Computed values

With PBEsol on HSE06 geometries, we obtain for a complex of scandium replacing hafnium and zirconium replacing hafnium (Sc_Hf–Zr_Hf) in monoclinic hafnium(IV) oxide (spin-1 center in the +1 charge state, symmetry close to C1) a sum of Hf atomic spin populations of -0.05 electrons, a sum of O atomic spin populations of 2.07 electrons, a sum of Sc atomic spin populations of -0.01 electrons and a sum of Zr atomic spin populations of 0.00 electrons.